First-principles data

Ni5Cu4In2Sb (space group P3m1); MACE-MPA-0 (machine-learned potential); average volume per atom: 13.7 A^3/atom
In2Tl2Al3Sb7 (space group R3m); r2SCAN; crystal density: 5.603 g/cm3; avg. NN distance rNN: 2.756 angstrom; lattice constant a: 4.542 angstrom; c: 78.21 angstrom; mean bond length between the Tl site and its 4 nearest neighbours: 2.844 angstrom
Hf2ZrMoN2 (space group Amm2), same cell size and shape as Hf2TiMoN2; AM05; density of states within about 0.2 eV of the Fermi energy: 0.473 states/eV per atom
Ti2CoPd2Si4 (space group P-3m1); PBEsol (remark: without LO-TO splitting); highest phonon wavenumber at q = 0 (without LO–TO splitting): 331 cm⁻¹
ordered Sc0.75In0.25N (space group C2/c), +3% (001) biaxial strain; r2SCAN; me*: 0.44 m₀
Fe3NiSi4 (space group R3); r2SCAN (remark: doubtful: it includes the strain energy of another functional's geometry); heat of formation: -0.31 eV/atom
Rh4CuZnGa2 (space group P4/mmm); PBEsol; heat of formation: -0.51 eV/atom
Co2Pt2Cu3 (space group C2/m), +1.5% (001) biaxial strain; PBEsol+DMFT; largest lasting magnetic moment of any d shell in the paramagnetic regime: 1.455 Bohr magnetons; maximum equal-time d-shell moment: 1.808 Bohr magnetons; ratio of the quasiparticle effective mass to the band mass: 5.344
ordered Ba0.25Ca0.75S (space group P4/mmm), same cell size and shape as BaSr3S4; LDA; calculated Eg^dir: 2.078 eV
Zr2Ti2Fe2As3 (space group Amm2); r2SCAN; lattice constant a: 3.783 angstrom; b-axis length: 10.95 angstrom; c: 6.657 angstrom; crystal density: 7.400 g/cm3; avg. NN distance rNN: 2.523 angstrom
Ca2PbCl6 (space group P-31m); PET-OMat-S+D3(BJ) (machine-learned potential); Hill shear modulus: 8.87 GPa; VRH Young's modulus: 22.70 GPa; C11: 45.74 GPa; C12: 13.23 GPa; C13: 9.79 GPa; C33: 16.84 GPa
Ag2PdAl3 (space group P3m1); MACE-MPA-0 (machine-learned potential); average volume per atom: 16.5 A^3/atom